In2Au2Ca (P21/m, no. 11) was studied in r2SCAN, where its elastic modulus c44 equals 23.1 GPa, its elastic modulus c55 equals 14.3 GPa, its elastic modulus c66 equals 23.9 GPa, its elastic modulus c15 equals 1.4 GPa, its elastic modulus c25 equals 0.5 GPa and its elastic modulus c35 equals -4.4 GPa.

SnZn2La5 (I4/mcm, no. 140) was studied in r2SCAN, where its 5d-projected local density of states at the Fermi level per eV per lanthanum atom equals 0.78, its 4f-projected local density of states at the Fermi level per eV per lanthanum atom equals 0.097, its 3d-projected local density of states at the Fermi level per eV per zinc atom equals 0.009, its 5s-projected local density of states at the Fermi level per eV per tin atom equals 0.024 and its 5p-projected local density of states at the Fermi level per eV per tin atom equals 0.41.

CuRb5Sb2 (R-3m, no. 166) was studied in r²SCAN+rVV10, where its energy above the hull (EAH) equals 1 meV atom⁻¹, its E_coh per atom equals 2.20 eV atom⁻¹, its crystal density equals 3.93 g/cm3 and its formation energy per atom including spin-orbit coupling equals -0.463 eV atom⁻¹.

Within r²SCAN+U+rVV10, CrTl2LiBr6 (P21/c, no. 14) is found to have an average Bader volume per Li atom of 3.9 Å3, an average Bader volume per Tl atom of 30.3 Å3, an average Bader volume per Cr atom of 10.1 Å3 and an average Bader volume per Br atom of 33.1 Å3.

Within r²SCAN+U, MnCs2P4O12 (P21/c, no. 14) is found to have an electric field gradient V_zz at Mn of 0.64 ×10²¹ V/m², an asymmetry parameter of the electric field gradient at Mn of 0.75, a Mn quadrupolar coupling magnitude of 5.12 MHz and a highest pure quadrupole resonance frequency of manganese of 1.41 MHz.

Mo2MnS4 (C2/m, no. 12) was studied in r2SCAN, where its enthalpy of formation equals -0.91 eV atom⁻¹.

Within r2SCAN, Ir3Sc2Y (P4/mmm, no. 123) is found to have a reflectance dip wavelength of 400 nm and a reflectivity at the dip of 30 %.

Within r2SCAN, Co2FeTi (P4/mmm, no. 123) is found to have a Ti 3d orbital occupancy per atom of 3.0, a mean energy of the filled titanium 3d states measured from the Fermi level of -2.47 eV, a Fe 3d orbital occupancy per atom of 6.6, a mean energy of the filled iron 3d states measured from the Fermi level of -3.66 eV, a Co 3d orbital occupancy per atom of 7.8 and a mean energy of the filled cobalt 3d states measured from the Fermi level of -2.81 eV.